Q: What does PET-OMat-S (machine-learned potential) give for neutral antisite molybdenum on the tantalum sublattice (Mo_Ta) (site 3 of 4) in hexagonal MoTa5N6 (space group P-6) (36 atoms per supercell, pure elements as reference)?
A: The defect formation enthalpy ΔHf is 2.14 eV.

Task: estimate the r²SCAN result for the (110) face of tetragonal Al2FeSc (space group P4/mmm) (4.1 Å thick layer).
Answer: magnetization M 0.52 μB/atom

Q: What does r²SCAN give for a substitutional cadmium impurity at the aluminum site (Cd_Al) (site 3 of 3) in monoclinic Al3Ga2BAs6 (space group Cm) (1 of 18 replaced)?
A: The a is 20.34 Å, the length of lattice vector b is 3.895 Å, the c is 6.842 Å, the average distance from the dopant site to its 4 nearest neighbors is 2.602 Å and the per-atom volume change ΔV/V0 is 0.421 %.

Q: What does GGA-PBEsol give for tetragonal Co2FeScC (space group P4/mmm)?
A: The magnetization M is 0.20 μB/atom.

Q: What does HSE06 give for the (101) surface of Au4Cu (space group I4/mmm) (11.3 Å film)?
A: The workfunction is 4.91 eV.

Q: What does r²SCAN give for a substitutional gallium impurity at the zinc site (Ga_Zn) in orthorhombic ZnCdMgSe3 (space group Imm2) (1 of 5 replaced)?
A: The energy of substitution is 1.43 eV.

Task: estimate the r²SCAN-L result for a substitutional cadmium impurity at the silver site (Cd_Ag) in monoclinic AgAs2 (space group P21/c) (1 of 8 replaced) (remark: doubtful: it includes the strain energy of another functional's geometry).
Answer: energy of substitution 0.09 eV

Q: What does SOGGA give for the (100) face of tetragonal InAgGeO4 (space group I-4) (13.5 Å thick layer)?
A: The conduction band minimum below the vacuum level is 6.22 eV.